Calculated properties

With collision-limit rate theory on CCSD(T)//ωB97X-D3(BJ), we obtain for the vapor-phase ligand metathesis of CoCl₂ with Zn(C₂H₅)₂ giving Co(C₂H₅)Cl and Zn(C₂H₅)Cl (remark: not checked against measurements; no saddle was found, and the real rate may be far lower; the pair may be trapped as a complex) an upper bound on log10(k∞/cm³ molecule⁻¹ s⁻¹) at 100 °C of -9.8, an upper bound on log10(k∞/cm³ molecule⁻¹ s⁻¹) at 200 °C of -9.6, an upper bound on log10(k∞/cm³ molecule⁻¹ s⁻¹) at 300 °C of -9.6 and an upper bound on log10(k∞/cm³ molecule⁻¹ s⁻¹) at 400 °C of -9.5.
Calculations on an O atom (bonded to 3 In; 3.98 Å from the defect) at interstitial H (charge +1; as a hydroxyl; nearest metals In at 2.5 Å, In at 2.5 Å, Ga at 2.5 Å, Ga at 2.5 Å and In at 2.9 Å) in amorphous In-Ga-Zn oxide (In:Ga:Zn = 2:1:1) with HSE06 on r2SCAN geometries (remark: such values missed their lab check; a learned potential made the glass; the sign means little, as η is near 1) yield a nuclear quadrupole coupling constant C_Q of ¹⁷O of -3.18 MHz.
With DFT (r2SCAN), we obtain for wurtzite AlN with 4.17% Sr and 4.17% Ge on the cation sublattice (zero stress, single Al₄₄Sr₂Ge₂N₄₈ SQS, homogeneous polarization switching via the nonpolar h-BN-like phase) (remark: not checked against measurements) a switching barrier Eb of 292.2 meV per formula unit, a relative energy of the reversed state (initial state = 0, dopants not redistributed) of 5.1 meV per formula unit and a ferroelectric polarization Ps along c, half of the total reversal 2P_s of 132.0 μC cm⁻².
Calculations on a Si atom (bonded to H and 3 N) of intact adsorbed SiH(NMe2)3 on amorphous SiO₂ after drying, with 1.4 free OH/nm² and exposed, strained Si centers (adsorbate coverage of 0.69 per nm²) with r2SCAN on r2SCAN+rVV10 geometries (remark: one small patch, and a learned potential made the glass; the surface is metastable, as it has a lower form; at best metastable, as a reacted form is lower) yield a ground-state partial charge on Si from Bader analysis of 2.95 e, a Bader charge on Si in the core-hole state, including the charge of the hole of 2.65 e and a number of electrons gained by the adsorbate on core-hole formation from Bader analysis, which overestimates the charge transfer of 0.10.